First-principles data

- IrPtGeSi (#31), (100)-oriented surface, 10.8-Å-thick slab: MACE-MPA-0 (machine-learned potential) surface energy γ 1.49 J/m^2
- MnCoP (#62), (010)-oriented surface, 6.9-Å-thick slab: WC (remark: doubtful: it includes the strain energy of another functional's geometry) surface energy γ 2.64 J/m^2